First-principles data

ordered InTe<sub>0.5</sub>Se<sub>0.5</sub>, neutral indium-site vacancy (next to 1 In and 3 Te) in a sheet, 36-atom supercell, referenced to the pure elements
functional: PET-MAD-S 1.6 (machine-learned potential)
energy of formation: 2.02 eV

C<sub>3</sub>Hf<sub>2</sub>NTi<sub>2</sub> [R-3m], neutral nitrogen-site vacancy, 32-atom supercell, referenced to the pure elements
functional: HSE
remark: doubtful: it includes the strain energy of another functional's geometry
energy of formation: 2.50 eV

Cd2Zn2S3Se [Fmm2], neutral S vacancy (site 2 of 2), 32-atom cell, from the pure elements
functional: GGA-PBEsol
energy of formation: 2.83 eV

PdGaO2 [P63/mmc], neutral H interstitial, 32-atom cell, from the pure elements
functional: MS-PBEl
remark: doubtful: it includes the strain energy of another functional's geometry
energy of formation: -0.06 eV

ordered W<sub>0.5</sub>Mo<sub>0.5</sub>Rh [Pmm2], neutral molybdenum-site vacancy, 32-atom supercell, referenced to the pure elements
functional: r2SCAN+SOC
remark: doubtful: it includes the strain energy of another functional's geometry
energy of formation: 2.69 eV

Cu<sub>2</sub>MoTi<sub>5</sub> [I4/mmm], neutral copper-site vacancy, 32-atom supercell, referenced to the pure elements
functional: r²SCAN
energy of formation: 1.51 eV

Cu<sub>2</sub>Ge<sub>4</sub>HfTi [P4mm], neutral copper-on-titanium antisite, 32-atom supercell, referenced to the pure elements
functional: optPBE-vdW
remark: doubtful: it includes the strain energy of another functional's geometry
energy of formation: 2.83 eV

Al<sub>2</sub>CoTi [P4/mmm], neutral cobalt-site vacancy, 32-atom supercell, referenced to the pure elements
functional: r²SCAN
energy of formation: 0.92 eV

Sn3Ge3Se5Te [P1], neutral Sn vacancy (next to 5 Se and 1 Te), 36-atom cell, from the pure elements
functional: PET-OMat-S (machine-learned potential)
energy of formation: 0.61 eV

AgHS [C2/m], neutral hydrogen self-interstitial, 24-atom supercell, referenced to the pure elements
functional: HSE
remark: doubtful: it includes the strain energy of another functional's geometry
energy of formation: 2.12 eV

trigonal BaSi<sub>2</sub> [P-3m1], neutral silicon-on-barium antisite, supercell size: 27 atoms, chemical potential limit: Si-rich
functional: r2SCAN+D4
remark: doubtful: it includes the strain energy of another functional's geometry
energy of formation: 2.20 eV

KCuS [P63/mmc], neutral Cu interstitial, 24-atom cell, from the pure elements
functional: HSE
remark: doubtful: it includes the strain energy of another functional's geometry
energy of formation: 3.05 eV